DFT results

compound; space group; case; method; work function [eV]
Ta₅Ga₂N(105) slab; I4/mmm, no. 139; -; r2SCAN; 4.40
TlS; Fm-3m; (100) surface; r2SCAN; 4.83
V₅B₆(101) slab; Cmmm, no. 65; -; r2SCAN; 4.64
Sc₆In₂O(111) slab; Fm3̄m, no. 225; -; r2SCAN; 3.82
NbV₂W₇(102) slab; P2/m, no. 10; -; r2SCAN; 4.51
Ti₃P(210) slab; Pnma, no. 62; -; PBEsol; 3.57
Zr₃P(021) slab; Pnma, no. 62; -; r2SCAN; 3.49
Ti5Ga2N; I4/mmm; (103) surface; r2SCAN; 3.45